DFT results

Task: estimate the HISS result for a Sn-on-Hf substitution neighboring an O vacancy in monoclinic hafnium oxide (space group No. 14) (3-coordinate O site, mean O–Hf bond length 2.08 Å, spin-only moments 0 μB (charge +2) and 1 μB (charge +1), charge +2 in a higher-lying local minimum) (remark: one charge is never the lowest (negative U); the host also self-traps holes; such values missed their lab check).
Answer: emission width at 0 K (hole capture at charge +1) 0.57 eV